Simulation summary

Task: estimate the r2SCAN+rVV10 result for substitutional Li on the Cu site in SrCuGe (P-6m2) (1 out of 8).
Answer: density of electronic states g(E) within roughly 0.4 eV on either side of the Fermi level 0.539 states/eV per atom

Q: What does LDA give for Cu2PdGeSe4 (I-42m)?
A: The density of electronic states g(E) within roughly 0.4 eV on either side of the Fermi level is 0.562 states/eV per atom.

Q: What does r2SCAN+rVV10 give for substitutional Co on the In site (site 1 of 2) in In3Te4 (R-3m) (1 out of 12)?
A: The density of electronic states g(E) within roughly 0.4 eV on either side of the Fermi level is 0.294 states/eV per atom.

Q: What does r2SCAN+SOC give for substitutional Pd on the Au site in Hf3Ir2Au3 (P-62m) (1 out of 9) (remark: doubtful)?
A: The density of electronic states g(E) within roughly 0.4 eV on either side of the Fermi level is 0.456 states/eV per atom.

Task: estimate the PBEsol result for Pt4AgPdGe2 (Cm).
Answer: density of electronic states g(E) within roughly 0.4 eV on either side of the Fermi level 0.364 states/eV per atom and E_mix (ref. Pt2PdGe and Pt2AgGe, both C2/m) 4.184 meV per atom

Q: What does r2SCAN give for a neutral Ru-on-Bi antisite in Sc6RuBi2 (P-62m) (27-atom cell)?
A: The density of electronic states g(E) within roughly 0.4 eV on either side of the Fermi level is 0.895 states/eV per atom.

Task: estimate the HSE06 result for substitutional Pb on the vanadium site in 211 MAX phase V2AlC (Pb doping level: 25%) (remark: doubtful: the cells may differ in a second way, such as a distortion that only some of them made, so their differences needn't come from the stated change).
Answer: density of electronic states g(E) within roughly 0.4 eV on either side of the Fermi level 0.411 states/eV per atom

Q: What does HSE06 give for ErCoC (P4_2/mmc)?
A: The density of electronic states g(E) within roughly 0.4 eV on either side of the Fermi level is 0.217 states/eV per atom, the spin polarization near EF is 21.48 % and the max. atomic spin moment ms is 2.969 Bohr magnetons.

Task: estimate the BEEF-vdW result for Y3RhSi3 (P-1).
Answer: density of electronic states g(E) within roughly 0.4 eV on either side of the Fermi level 0.605 states/eV per atom

Task: estimate the r2SCAN+SOC result for neutral La on the Y site in LaYBC2 (I4mm) (calculated in a cell of 25 atoms).
Answer: density of electronic states g(E) within roughly 0.4 eV on either side of the Fermi level 0.261 states/eV per atom

Task: estimate the HSE06 result for substitutional Ca on the Ba site (site 2 of 2) in Ba3ScNb2O9 (P-3m1) (1 out of 6).
Answer: density of electronic states g(E) within roughly 0.4 eV on either side of the Fermi level 0.198 states/eV per atom

Q: What does PBEsol give for CaScGa (P4/nmm) (remark: doubtful: the average over energy may be far from the value at the Fermi level itself, and can even change the other way)?
A: The density of electronic states g(E) within roughly 0.4 eV on either side of the Fermi level is 0.751 states/eV per atom.

Task: estimate the HISS+SOC result for Zr6IrSb2 (P-62m).
Answer: density of electronic states g(E) within roughly 0.4 eV on either side of the Fermi level 0.511 states/eV per atom

Q: What does WC give for neutral interstitial B in Y3Au2Al (P4/mmm) (calculated in a cell of 24 atoms)?
A: The density of electronic states g(E) within roughly 0.4 eV on either side of the Fermi level is 0.600 states/eV per atom.

Task: estimate the HSE12s result for TaSn3S2Se6 (P2/m).
Answer: density of electronic states g(E) within roughly 0.4 eV on either side of the Fermi level 0.140 states/eV per atom

Q: What does HSE06 give for V2MoSi (Ama2)?
A: The density of electronic states g(E) within roughly 0.4 eV on either side of the Fermi level is 0.496 states/eV per atom.